TcN (P63/mmc) (+1.2% biaxial strain in the (0001) plane) was studied in GGA-PBE, where its density of electronic states g(E) within roughly 0.2 eV on either side of the Fermi level equals 0.682 states/eV per atom, its ⟨v_F⟩ equals 5.333 10⁵ m/s, its strain-induced change in total energy equals 2.260 meV/atom and its average in-plane stress (σ_xx + σ_yy)/2 (tensile > 0) equals 4.047 GPa.
Within optB88-vdW, La₂PN (P4/mmm) is found to have a bulk modulus B_0 of 84 GPa.
wurtzite cadmium selenide (P6₃mc) (at 4 GPa) was studied in LDA, where its harmonic average of the effective mass of holes over crystal directions equals 0.150 mₑ. Experimentally, CdSe (P63mc) at ambient pressure has a hole mass of 0.6 m_e (density-of-states).
Within Stillinger-Weber (force field), Cd₃Zn₂S₅ (R3m) (+2% strain along [112̄0], no Poisson relaxation) is found to have a strain-induced change in total energy of 3.614 meV/atom and a σ_uniaxial (tensile > 0) of 2.575 GPa.
Within GGA-PBE, Ru₂Co₃Ni₃ (P4̄m2) is found to have a density of electronic states g(E) within roughly 0.2 eV on either side of the Fermi level of 1.506 states/eV per atom, a spin polarization ratio near the Fermi energy of -8.47 % and a largest on-site spin moment of 1.457 μB.
Ga₃AlAs₃Sb (Cm) (-0.8% axial strain in the [001] direction) was studied in GFN1-xTB (tight binding), where its strain-induced change in total energy equals 0.366 meV/atom and its σ_uniaxial (tensile > 0) equals -0.589 GPa.
PtNiSi₄ (R3̄m) was studied in PET-OMat-S (machine-learned potential), where its lowest zone-centre optic mode frequency (negative when imaginary) equals 54.64 cm^-1.
Sn₃S₅Se (P3m1) was studied in GGA-PBEsol, where its effective mass of electrons equals 0.35 mₑ.